Calculated properties

Compound  Space group  System  Functional  Remark  Result
HfN  Fm-3m  dissolved Pd, rich limits set by the pure elements or spontaneous vacancies, ignoring other compounds  optB86b-vdW on r2SCAN geometries  the same calculation in r2SCAN missed its lab check  equilibrium activation energy of diffusion by Hf vacancies, from its most stable site (Hf-rich) 5.25 eV; equilibrium activation energy of diffusion by N vacancies, from its most stable site (Hf-rich) 3.31 eV; equilibrium activation energy of diffusion by Hf vacancies, from its most stable site (N-rich) 2.99 eV; equilibrium activation energy of diffusion by N vacancies, from its most stable site (N-rich) 7.68 eV
In on As's site near the interface of HfO2 on In-terminated InAs(001)  -  1.1 Å into the InAs from interface 2, the lower cation-terminated (001) face of InAs against HfO2, at a site bonded to 4 In  HISS  one site in one model; shallow levels aren't counted; includes a wider rearrangement of the stack  stable charge with the Fermi level at the VBM of InAs 4 e; stable charge with the Fermi level at the CBM of InAs 0.00 e
ruthenium replacing aluminum at a Σ5 (210)[001] symmetrical tilt boundary in CsCl-structured RuAl  -  0.84 solute atoms per nm²  r2SCAN + Landauer transport  this method missed its lab check on pure metals' clean boundaries; what a magnetic solute adds depends strongly on the functional; the functionals differ on the solute's moment; may not be converged  specific resistance of one spin channel alone (spin up) 3.84 fΩ m²; specific resistance of one spin channel alone (spin down) 3.94 fΩ m²
a-InGaZnO (In:Ga:Zn = 1:4:1)  -  Zn atom (bonded to 4 O at 1.91 to 2.11 Å), defect-free, quenched sample 8  r²SCAN  such values missed their lab check; a learned potential made the glass  quadrupole coupling C_Q of ⁶⁷Zn -23.9 MHz; field-gradient asymmetry η 0.62
H interstitial in amorphous In-Ga-Zn-O (In:Ga:Zn = 2:1:1)  -  171-atom sample no. 3, Fermi level at the conduction band minimum, against ½H2  HISS  a learned potential made the glass; not checked against measurements  formation energy at the most stable site (charge -1, as a hydroxyl beside two trapped electrons) 0.07 eV
bare TiN(100)  -  surface N atom (bonded to 5 Ti, and to Al of the adsorbate; level with the adsorbate-free surface's top heavy atom) beside intact adsorbed AlHMe2, coverage 0.86 per nm²  RPBE ΔSCF on r2SCAN+rVV10 geometries  its lab check passed, but had no case like this  core-level N 1s binding energy (from the Fermi level, calibrated to one measured line) 397.16 eV; core-level N 1s binding-energy shift (relative to the substrate's own line) -0.06 eV
CaCuSn  Imm2  r2SCAN structure, axes a < c < b  r²SCAN  -  product ρλ of resistivity and mean free path (constant mean free path, along a) 16.3 ×10⁻¹⁶ Ω m²; product ρλ of resistivity and mean free path (constant mean free path, along b) 41.6 ×10⁻¹⁶ Ω m²; product ρλ of resistivity and mean free path (constant mean free path, along c) 38.3 ×10⁻¹⁶ Ω m²; product ρλ of resistivity and mean free path (constant mean free path, from the conductivity's mean over directions) 26.9 ×10⁻¹⁶ Ω m²
amorphous Ga-Zn oxide (Ga:Zn = 2:1)  -  O atom (bonded to 3 Ga and 1 Zn; 3.00 Å from the defect) at interstitial H (charge -1; as a hydroxyl; nearest metals Zn at 2.3 Å, Ga at 2.4 Å, Ga at 2.5 Å, Ga at 2.7 Å and Ga at 2.8 Å)  HSE06 on r2SCAN geometries  such values missed their lab check; a learned potential made the glass; metals trap two of the electrons; includes a lasting rearrangement of the glass  quadrupole coupling C_Q of ¹⁷O 3.55 MHz
the third transition state in the aqueous cleavage of the Si-O bond of Si(C6H5)(OH)2-OSiH3 (a cluster model of a low-k film or a silane's monolayer) by HF2⁻  -  3 further explicit waters, etchant at 1 mol/L, associative path; at this point: Si-O breaks  B3LYP-D4/C-PCM  -  Si-O distance (bond to the leaving group) 2.293 Å; magnitude of the imaginary frequency 119 cm-1
In–N oxidation by Br₂(aq) in InN modeled as the InCl₂(H₂O)-NH₂ cluster  -  3 further explicit waters, etchant at 1 mol/L, multistep oxidation  LC-ωPBE-D3(BJ)/SMD//B3LYP-D4  this method missed its lab check; includes the metal's uptake of water; the metal may hold too few waters  Gibbs energy of the reactant complex relative to the separated reactants (25 °C) 16.3 kJ/mol; Gibbs energy of the first intermediate relative to the separated reactants (with the bond whole and no new group other than water on the metal, 25 °C) 9.4 kJ/mol; Gibbs energy of the second intermediate relative to the separated reactants (with the bond whole and no new group other than water on the metal after the oxidant has split, 25 °C) -20.4 kJ/mol; Gibbs energy of the third transition state relative to the separated reactants (In-Br forms, 25 °C) 6.8 kJ/mol; Gibbs energy of the third intermediate relative to the separated reactants (with the bond whole and a new group other than water on the metal after the oxidant has split, 25 °C) -26.7 kJ/mol; Gibbs energy of the fourth transition state relative to the separated reactants (In-N breaks, 25 °C) 5.6 kJ/mol
glassy SrTiO₃  -  reaction Sr-O + H2 → Sr-H + H-O of one molecule with one Sr-O bond, at one 2.36 Å bond picked as typical, with the attacked Sr bonded to 8 O, and the leaving O to 1 Ti and 3 Sr at angles of 102°, 110° and 118° to the bond  r2SCAN+rVV10  a learned potential made the glass; other bonds change too; reducing the cations instead may be far more favourable; the attacked bond doesn't fully break  zero-point correction to the transition-state energy (relative to the free gas and the empty glass) 0.16 eV; zero-point correction to the reaction energy (from the free gas and the empty glass) 0.13 eV
clean RuO₂(110)  -  ordered monolayer of the amine C6H7N (R-NH2 → RNH2*, R = phenyl), 5.1 molecules per nm², 2 per cell  r2SCAN+rVV10 on rev-vdW-DF2 geometries  this kind of calculation missed its lab check; r2SCAN+rVV10's magnetism here may be an artefact; such changes were mostly too negative; without spin, though the layer may be magnetic  change in work function on coating -2.11 eV
gas-phase dissociative electron attachment e⁻ + Mo(C2Me2)(CO)5 → Mo(C2Me2)(CO)4⁻ + CO  -  C2Me2: 2-butyne  r2SCAN-D4//ωB97X-D3(BJ)  not checked against measurements  thermochemical threshold energy at 0 K 0.06 eV
thermal ALD cycle RuCp(CO)2Et/purge/CH₃OH/purge for Ru growth on Ru(10-11)  -  doses: 10 Pa for 2 s then 100 Pa for 10 s, with 5 s purges  a mean-field microkinetic model on RPBE//rev-vdW-DF2 (worse than guessing on published processes)  this model missed its lab check; the model has no sink for the precursor's carbon, so any that stays limits growth; no growth of Ru, with solid C favoured; that may be false, as this functional puts deposition too far uphill  net Ru growth per cycle (100 °C) 0.00 atoms/nm²; net Ru growth per cycle (200 °C) 0.00 atoms/nm²; net Ru growth per cycle (300 °C) 0.00 atoms/nm²; net Ru growth per cycle (400 °C) 0.00 atoms/nm²
glassy Sc₂O₃  -  one He atom, at one cell's bottleneck, in a ring of 4 Sc and 4 O atoms, centred 1.51 Å from the nearest atom of the undisturbed glass, closest contact He to Sc 2.15 Å, at the transition state  r2SCAN+rVV10  a learned potential made the glass; bonds of the glass change; a lower path may be missing  Bader charge of He -0.05 e; largest displacement of an atom of the glass 1.03 Å; strain energy of the glass 0.92 eV; strain energy that stays once the gas is removed 0.08 eV
GaP (gallium(III) phosphide)  F-43m  substitutional S on the P site at the P-core 30° Shockley partial, Burgers vector 1/6⟨112⟩, line along ⟨110⟩, glide plane (111), core structure: glide set, with its core atoms paired along the line, one defect per 15.4 Å of line  HSE06 on r2SCAN geometries  the same calculation in r2SCAN missed its lab check in Si; includes the potential of a charged line, which depends on the cell  binding energy to the dislocation (positive if they attract, Fermi level 0.36 eV above the valence band) -0.02 eV; binding energy to the dislocation (positive if they attract, Fermi level 1.34 eV above the valence band) 1.37 eV
the reaction CF3CHO* → CF3CO* + H* on Ir(100)  -  -  harmonic transition-state theory on rev-vdW-DF2  this method missed its lab check on barriers; no saddle was found on the path  log10 of the backward rate constant in s⁻¹ (300 °C, per site at unit coverages) 4.8; log10 of the reaction probability per collision from the gas (300 °C) 0.0
monoclinic (P21/c) HfO2 with Ti on 6.25% of the cation sites  -  clamped to the polar phase's (001) plane at +1% biaxial strain, in its own lowest orientation, one quasi-random Hf30Ti2O64 cell  HSE06 on r2SCAN+rVV10 geometries  not checked against measurements  energy relative to the polar Pca21 film -60.0 meV per formula unit
bare α-Al2O3(1-102)  -  surface Al atom (bonded to 5 O, and to O of the adsorbate; 0.2 Å below the adsorbate-free surface's top heavy atom) beside intact adsorbed MeOH, coverage 0.82 per nm²  PBEsol ΔSCF on r2SCAN+rVV10 geometries  its calibration, in a metal, may not carry over  core-level Al 2p3/2 binding energy (from the vacuum level of the adsorbate-free surface, calibrated to one measured line) 79.06 eV
cation–anion co-doped tetragonal HfO₂ (P42/nmc) with Al on 3.12% of cation sites and H on 1.56% of anion sites  -  stress-free, one quasi-random Hf31AlO63H cell  r2SCAN+rVV10  this method missed its lab check; the tetragonal cell is distorted, and is tetragonal only on average  energy relative to the polar Pca21 phase 58.8 meV per formula unit
HfZrO4  Pc  W on Hf's site, polar orthorhombic phase, Hf and Zr in alternate (001) planes, charge -2, spin 1, about C1 symmetry, nucleus: Zr with 7 O at 2.06 to 2.33 Å and 1 W at 2.87 Å, 2.87 Å from the atom with the most spin  PBEsol on HSE06 geometries  not checked against measurements; this charge is never the stable one  quadrupole coupling eQVzz/h of ⁹¹Zr 27.3 MHz
normal-density SiO₂ continuous random network generated by bond switching  -  reaction Si-O + H2 → Si-H + H-O of one molecule with one Si-O bond, at one 1.64 Å bond picked for a low product, with the attacked Si bonded to 4 O, and the leaving O to 2 Si at an angle of 143° to the bond  r2SCAN on r2SCAN+rVV10 geometries  barely checked against measurements; the glass is a bond-switching model; probably about 0.2 eV too low, to judge by coupled cluster on molecules  transition-state energy (relative to the free gas and the empty glass) 2.17 eV; activation barrier (from the molecule's lowest state beside the bond) 2.21 eV
H₃PO₄-mediated W–O bond scission in the WO₃ model cluster WO₂(OH)-OWO₂OH in water  -  2 further explicit waters, etchant at 1 mol/L, a path on which the metal first binds the new group  ωB97M-V/C-PCM//B3LYP-D4  this method missed its lab check; includes the metal's uptake of water; the metal may hold too few waters; forms with a further bridge, which can be much lower, were left out  Gibbs energy of the reactant complex relative to the separated reactants (25 °C) -53.1 kJ/mol; Gibbs energy of the first transition state relative to the separated reactants (W-O forms, 25 °C) -64.4 kJ/mol; Gibbs energy of the intermediate relative to the separated reactants (with the bond whole and a new group other than water on the metal, 25 °C) -60.9 kJ/mol; Gibbs energy of the second transition state relative to the separated reactants (W-O breaks, 25 °C) -17.4 kJ/mol; Gibbs energy of the product complex relative to the separated reactants (25 °C) -32.2 kJ/mol
a free-standing (11-20) film of 8 cation layers cut from hexagonal (P-3m1) La2O3  -  indexed on a 3.9 × 3.9 × 6.1 Å cell, with 2 H2O taken up on each face per 41 Å² cell  PBEsol on r2SCAN+rVV10 geometries  not checked against measurements  energy relative to the bulk hexagonal (P-3m1) phase and free H2O at 0 K -14.0 meV per cation
Si_2O≡Si dangling bond near the Si(001)/HfO₂ interface  -  0.6 Å into the Si from interface 2, the lower (001) face of Si against HfO2, total charge 0, reaction: Si• + H2O → Si-OH + H  HSE06  one path at one site in one model; the released atom ends up bonded, not free; an end point may not be fully relaxed; more than one step, with one saddle converged; the path dips below its start; not checked against measurements  forward barrier 0.89 eV
Al2SbAs  P-4m2  Y on Al's site, an ordered alloy, with the pure elements as reservoirs  r2SCAN+rVV10 with HSE06 band edges  not checked against measurements  formation energy with Fermi level in mid gap -0.44 eV; most stable charge with Fermi level in mid gap 0.00 e
heavily Sn-doped InAlP₂ (P-4m2) with 6.25% substitution on the In sublattice (6.8×10²⁰ cm⁻³)  -  ordered alloy, periodic array of neutral dopants, at the undoped r2SCAN lattice, no spin-orbit coupling  LAK on r2SCAN geometries  not checked against measurements; its carriers are neither clearly free nor bound  computed mean energy of the majority-spin Sn s level in the gap (above the valence band edge) 2.19 eV; computed bottom of the majority-spin Sn s level in the gap (above the valence band edge) 2.10 eV; computed top of the majority-spin Sn s level in the gap (above the valence band edge) 2.26 eV; filling of the majority-spin Sn s level in the gap 93 %; share on Sn of the majority-spin Sn s level in the gap 28 %
interstitial H in amorphous In-Ge oxide (In:Ge = 5:1)  -  charge -1, as a hydroxyl whose O is bonded to In at 2.23 Å, In at 2.30 Å, In at 2.37 Å, with the next O 2.46 Å from H  r²SCAN  a learned potential made the glass; this method's wavenumbers just missed their lab check  harmonic O-H stretch wavenumber 3697 cm-1; O-H bond length 0.969 Å; Bader charge of H 0.58 e
gas-phase formation of MoO(SiCl₃)F₃ and HF from MoOF₄ and SiHCl₃ by silylation  -  -  transition-state theory with Eckart tunneling on ωB97M-V//ωB97X-D3(BJ) (ωB97X-V for some structures)  not checked against measurements  log10 of the reaction probability per collision (100 °C, high-pressure limit) -33.1; log10 of the reaction probability per collision (200 °C, high-pressure limit) -27.3; log10 of the reaction probability per collision (300 °C, high-pressure limit) -23.4; log10 of the reaction probability per collision (400 °C, high-pressure limit) -20.7
AlN (aluminum nitride)  -  (Y_Al–V_Al) defect complex, charge -2, spin 1/2, about Cs symmetry, nucleus: Y with 4 N at 2.17 to 2.26 Å, part of the defect, 4.51 Å from the atom with the most spin  HSE06  -  net spin on the atom (in its Voronoi cell) 0.002 electrons; net p spin on the atom (in its PAW sphere) 0.002 electrons
Y-doped monoclinic HfO₂ (P21/c) with Y on 12.5% of cation sites and charge-compensating vacancies on 3.12% of O sites  -  clamped to the polar phase's (001) plane at +2% biaxial strain, in its own lowest orientation, one quasi-random Hf28Y4O62 cell  r2SCAN+rVV10  not checked against measurements  shortest edge of the pseudocubic cell 5.150 Å; middle edge of the pseudocubic cell 5.158 Å; longest edge of the pseudocubic cell 5.349 Å
bare Mo(110)  -  band of the rock of CH3 bonded to Al (the lower in wavenumber of 2 such; one mode per cell) at the reacting site after the step AlMe2(OiPr) → AlMe(OiPr)* + Me*, 1.1 nm² cell  PBEsol  not checked against measurements; the product may have lower forms  infrared intensity (per cell, field normal to the surface) 0.0 km/mol